First-principles data

DFT (r2SCAN) predicts that Ni2LaCa3 (space group No. 12) has a compression modulus of 26 GPa.